Calculated properties

compound, functional, remark, binding energy of the free neutral atom to the sheet (positive if bound) [eV]
Se_i within the layer of freestanding monolayer WSe2 (2H phase) under a biaxial tensile strain of 2%, r2SCAN+rVV10, the same atoms are lower as another defect; not checked against measurements, -2.26